Computed values

[HSE06] (100)-oriented BaRhGe3 surface (I4mm, tetragonal), 6.8 Å thin film (remark: doubtful: it includes the strain energy of another functional's geometry): surface energy = 0.83 J/m²
[BEEF-vdW] Fe3As (P63/mmc), (0001) surface, 4.2 Å film (remark: doubtful: it includes the strain energy of another functional's geometry): surface energy = 1.37 J/m²
[PET-OMat-S (machine-learned potential)] AgAsS (Pnma), (001) surface, 11.8 Å film: surface energy = 0.70 J/m²
[r2SCAN] (10-10)-oriented PtAg5 surface (P-62m, hexagonal), 17.0 Å thin film: surface energy = 1.06 J/m²
[vdW-DF-C09] (101)-oriented Nb2Rh surface (I4/mcm, tetragonal), 10.0 Å thin film (remark: doubtful: it includes the strain energy of another functional's geometry): surface energy = 2.89 J/m²
[HSE06] (110)-oriented VTc surface (Pm-3m, cubic), 4.2 Å thin film (remark: doubtful: it includes the strain energy of another functional's geometry): surface energy = 3.26 J/m²
[HSE06] (11-20)-oriented KCuTe surface (P63/mmc, hexagonal), 4.4 Å thin film: surface energy = 0.30 J/m²
[r2SCAN+SOC] (110)-oriented Ti2Mo2Rh surface (I4/mmm, tetragonal), 4.4 Å thin film (remark: doubtful: it includes the strain energy of another functional's geometry): surface energy = 2.52 J/m²
[PET-OMat-S (machine-learned potential)] Co5PdNi6 (Cmmm), (010) surface, 5.2 Å film: surface energy = 2.59 J/m²
[vdW-DF-C09] (0001)-oriented TiZn3 surface (P63/mmc, hexagonal), 10.7 Å thin film: surface energy = 2.07 J/m²
[PET-OMAD-S (machine-learned potential)] (100)-oriented Rb5H3Cl2 surface (C2/m, monoclinic), 18.7 Å thin film: surface energy = 0.23 J/m²
[PBEsol] (010)-oriented CuBSe2 surface (Pna21, orthorhombic), 3.7 Å thin film: surface energy = 0.33 J/m²
[rVV10] (110)-oriented NaSrAs surface (F-43m, cubic), 12.6 Å thin film (remark: doubtful: it includes the strain energy of another functional's geometry): surface energy = 0.63 J/m²
[r2SCAN] GaSn2Bi (I-42d), (110) surface, 6.8 Å film (remark: doubtful: it includes the strain energy of another functional's geometry): surface energy = 0.52 J/m²
[PBEsol] (100)-oriented Sr2IrCuO6 surface (I4/m, tetragonal), 10.6 Å thin film (remark: not the ground state): surface energy = 1.01 J/m²
[PET-MAD-S 1.6 (machine-learned potential)] (001)-oriented H2InPO5 surface (P-1, triclinic), 13.0 Å thin film: surface energy = 0.36 J/m²
[MACE-MPA-0 (machine-learned potential)] (001)-oriented V2Ru surface (Cmcm, orthorhombic), 6.3 Å thin film: surface energy = 2.46 J/m²
[PBEsol] (001)-oriented MgIr2O6 surface (P42/mnm, tetragonal), 9.3 Å thin film: surface energy = 2.45 J/m²
[r2SCAN+SOC] (110)-oriented CaMgAgGa surface (F-43m, cubic), 12.2 Å thin film (remark: doubtful: it includes the strain energy of another functional's geometry): surface energy = 0.75 J/m²
[r2SCAN] (0001)-oriented Ga2PAs surface (R-3m, rhombohedral), 13.0 Å thin film: surface energy = 1.51 J/m²
[r2SCAN] (100)-oriented calcium peroxide surface (Pna21, orthorhombic), 10.5 Å thin film: surface energy = 1.30 J/m²
[MS-PBEl] (100)-oriented InAl2Sb3 surface (C2, monoclinic), 6.7 Å thin film (remark: doubtful: it includes the strain energy of another functional's geometry): surface energy = 0.52 J/m²
[r2SCAN+rVV10] (11-20)-oriented HgZn3S4 surface (P3m1, trigonal), 5.8 Å thin film (remark: doubtful: it includes the strain energy of another functional's geometry): surface energy = 0.55 J/m²
[r2SCAN+rVV10] (001)-oriented Fe2Co3Ni4 surface (C2/m, monoclinic), 10.5 Å thin film: surface energy = 2.83 J/m²